- tristrontium aluminate in Pa$\bar{3}$, No. 205: r2SCAN+rVV10 shear modulus 55 GPa, Young's modulus 141 GPa
- YZr$_4$N$_4$ in I4/m, No. 87, temperature: 1600: PET-MAD difference between the largest and the smallest expansion along the cell's axes, from 300 K to 1600 K, in dynamics under a universal potential 1.4 10⁻⁶/K
- Y3Sc2Rh3 in Cmcm: r2SCAN formation energy -0.77 eV/atom
- Mn$_5$Os$_3$ in Cmmm, No. 65: r2SCAN shear modulus 108 GPa, Young's modulus 271 GPa
- SiAs$_4$Te$_7$ in P$\bar{3}$m1, No. 164, (10$\bar{1}$4) surface: r2SCAN+rVV10 surface energy 0.37 J/m2
- Mn$_2$AlCr$_3$Se$_8$ in R$\bar{3}$m, No. 166: r2SCAN+rVV10 bulk modulus 77 GPa
- zinc monoarsenide in Pbca, No. 61: r2SCAN shear modulus 44 GPa, Young's modulus 111 GPa
- Zr$_2$Ti$_2$C$_3$ in C2/m, No. 12, (001) surface: r2SCAN surface energy 2.15 J/m2
- alpha-MnMoO4-type chromium orthovanadate in C2/m, No. 12: r2SCAN+U capacity on filling it with Li 154 mAh/g
- LiSbS$_2$ in C2/c, No. 15: r2SCAN bulk modulus 31 GPa
- In$_4$SnO$_7$ in Pmn2$_1$, No. 31: HSE06 calculated band gap 2.24 eV
- Y2RuGe2 in C2/m: r2SCAN+DMFT at 600 K with a fixed double counting, paramagnetic paramagnet's gap by DMFT 0.0 eV, mass enhancement by DMFT 1.04, electronic heat capacity coefficient γ by DMFT, per formula unit 7.3 mJ/(mol K²), instantaneous local moment by DMFT 1.479 μB, lasting local moment by DMFT 0.06 μB
- TaV$_2$ Laves phase in Fd$\bar{3}$m, No. 227: r2SCAN net magnetic moment 0.00 μB/atom
- RbSrBO3 in P63/mmc: r2SCAN net magnetic moment 0.00 μB/atom
- covellite cupric sulfide: the RPA on a reaction (on r2SCAN's orbitals, with some energies from r2SCAN) (remark: from its rivals) mean voltage with Li down to 0.05 V by the RPA 1.66 V
- dicalcium aluminate in Ima2, No. 46: diffusion Monte Carlo on cohesion (with LDA's fixed nodes, against r2SCAN+rVV10) correction by diffusion Monte Carlo to the cohesive energy -0.22 eV per atom